Simulation summary

## ordered PbSnS1.2Te0.8 in Cm
r²SCAN+rVV10 results
remark: doubtful: it includes the strain energy of another functional's geometry
formation energy: -0.50 eV/atom

## MgGaAlSe4 in I-4
r2SCAN meta-GGA results
density: 4.045 g/cm³
mean distance to the nearest neighbour: 2.429 Å
lattice constant a: 5.770 Å
lattice constant c: 10.78 Å
mean distance from the Mg site to its 4 nearest neighbours: 2.583 Å

## ordered As2S1.5Se1.5, two-dimensional structure, +1% in-plane biaxial strain
HSE06@PBE results
calculated band gap: 1.42 eV

## ordered Hf0.5Zr0.5CO4 in I-4m2, at 6 gigapascals
DFT (PBEsol) results
mean electron effective mass: 1.60 m_e

## BiTaF8 in Cmmm, at 1.5 gigapascals
PBE+D3(BJ) results
lattice constant a: 5.131 Å
lattice constant b: 7.166 Å
lattice constant c: 7.346 Å
density: 6.663 g/cm³
mean distance to the nearest neighbour: 2.015 Å

## Fe6Co in C2/m, biaxially strained by +1.6% in the (001) plane, cell otherwise fixed
DFT (PBE) results
density of states within about 0.2 eV of the Fermi level: 0.687 states/eV per atom
spin polarisation near the Fermi level: 11.94 %
largest spin moment on one atom: 2.526 μB
energy relative to the unstrained cell: 6.677 meV/atom
mean in-plane stress, positive in tension: 6.287 GPa

## Li3VTe4 in Pm-3m
PET-OMat-S (machine-learned potential) results
formation energy: 0.03 eV/atom

## Nb2VN3 in P-6m2, +1.2% equibiaxial strain in (0001)
r2SCAN meta-GGA results
volume: 10.3 Å³/atom